DFT results

## a single Ni adatom on bare TiN(100)
rev-vdW-DF2 results
remark: the same calculation in r2SCAN+rVV10 missed its lab check on barriers
adatom migration barrier for hopping in the most favourable direction: 0.403 eV

## δ-phase ZnCl₂(100), reaction Zn(acac)* + Cl* → Zn vacancy + ZnCl(acac)(g) at a top Zn atom (originally bonded to 4 Cl), 1.82 nm² supercell
HSE06-D3(BJ)//r2SCAN+rVV10 results
remark: not checked against measurements
energy required for desorption of the etch product: 2.31 eV

## H₂O* + I* -> HI* + OH* on Mo (111)
harmonic transition-state theory on rev-vdW-DF2 results
remark: this method missed its lab check on barriers
log10 of the forward reaction rate per site in s⁻¹ at unit coverages and 200 °C: -2.8
log10 of the forward reaction rate per site in s⁻¹ at unit coverages and 300 °C: -0.2
log10 of the forward reaction rate per site in s⁻¹ at unit coverages and 400 °C: 1.6
log10 kb (s⁻¹ per site, unit coverages) at 300 °C: 11.2

## free-standing 2H-WS₂ monolayer containing Y_W beside V_S
dielectric-dependent range-separated hybrid r2SCAN results
remark: such values missed their lab check
ε(+/0) − Ev: 0.35 eV
donor ionization energy (+/0): 2.58 eV
vacuum-aligned ε(+1/0): -6.08 eV
acceptor ionization energy (0/-): 1.35 eV
Ec − ε(0/-): 1.58 eV
vacuum-aligned ε(0/-1): -5.08 eV

## amorphous Al2O3 with 7.2 OH per nm², reaction O-H* + Mo(MeCp)(CO)2(NO) → O-Mo(CO)2(NO)* + MeCpH (Mo(MeCp)(CO)2(NO) = dicarbonyl(methylcyclopentadienyl)(nitrosyl)molybdenum), 1.11 nm² cell, gas at 10 Pa
transition-state theory on r2SCAN+rVV10 results
remark: not checked against measurements; one patch of a glass that a learned potential made; the slab has a lower form; with estimated vibrations
Arrhenius activation energy of the gaseous product's desorption step, 250 °C: 0.83 eV
log10(A_des / s⁻¹) for the gaseous product at 250 °C: 17.7
lg(k_des/s⁻¹) for gaseous product desorption, T = 250 °C: 9.7

## Mg-substituted polar orthorhombic Hf₀.₅Zr₀.₅O₂ with Mg on 3.12% of cation sites and 1.56% of the O sites vacant to compensate it, (111) film, biaxial strain ε = -2%, one quasi-random cation arrangement in a Zr₁₆Hf₁₅MgO₆₃ cell
r2SCAN+rVV10 results
volume per cation: 32.80 Å3
average polar anion displacement relative to the fluorite structure: 0.282 Å
σ∥ (mean in-plane stress, tensile positive): -7.8 GPa

## two-atom system of uncharged Kr and Lu in free space, lowest-lying state found, classical elastic scattering, repulsive part of the interaction, vs. relative kinetic energy
scalar-relativistic PBE0 results
remark: not checked against measurements
σMT(E = 100 eV): 5.12 Å²
σMT(E = 300 eV): 3.17 Å²
σMT(E = 1000 eV): 1.75 Å²
σMT(E = 3000 eV): 0.976 Å²

## O-site N in amorphous In-Ga mixed oxide ([In]:[Ga] = 1:1), at an O site with original Ga–O bonds of 1.98 and 2.04 Å and In–O bonds of 2.16 and 2.54 Å
HISS results
remark: a learned potential made the glass; not checked against measurements, and a related check on crystals missed; a single hole may be bound too weakly; one site in one model
donor ionization energy (+/0): 1.14 eV
Ec − ε(0/-): 1.43 eV
ε(+/0) − Ev: 2.37 eV
acceptor ionization energy (0/-): 2.08 eV

## the aqueous conversion of [VO(H2O)5]²⁺ (octahedral, doublet) to [VO(H2O)4]²⁺ (square pyramidal, doublet), balanced by liquid water
ωB97M-V/SMD//B3LYP-D4 with no outer waters results
remark: not checked against measurements
Gibbs energy change under standard-state conditions at 25 °C: 27.4 kJ mol⁻¹

## clean (010)-oriented NiSi surface (Pnma convention, b shorter than a and c), surface Si atom (bonded to H, 4 Ni and Si; 0.1 Å above the adsorbate-free surface's top heavy atom) beside reacted B2H6 (split into B2H5 (on Ni and Si) and H (on Si)), θ = 0.89 nm⁻²
RPBE ΔSCF on r2SCAN+rVV10 geometries results
remark: its lab check passed, but had no case like this; the thin slab distorts; the surface is metastable, as it has a lower form; other products may be lower
binding energy of the Si 2p3/2 photoemission line (zero at the Fermi level, calibrated using one measured line): 99.26 eV
ΔBE(Si 2p3/2) vs. the substrate peak: -0.41 eV

## aqueous oxidation of the Si-P bond of SiH2(OH)-PH2 (a cluster model of phosphorus-doped silicon) by peracetic acid, 3 additional explicit water molecules, 1 M etchant, stepwise oxidation, alternative to the lowest pathway found
ωB97M-V/SMD//B3LYP-D4 results
remark: this method missed its lab check
free energy of activation ΔG_act (25 °C, max. rise from reactants or any prior minimum): 93.9 kJ mol⁻¹

## two-atom system of uncharged Tc and Cs in free space, lowest-lying state found, measured from the free-atom dissociation limit
scalar-relativistic PBE0 results
remark: not checked against measurements
V(r = 0.35 Å): 8857.5 eV
V(r = 0.4 Å): 6111.9 eV
V(r = 0.45 Å): 4411.3 eV
V(r = 0.5 Å): 3278.3 eV
V(r = 0.6 Å): 1871.2 eV
V(r = 0.7 Å): 1084.0 eV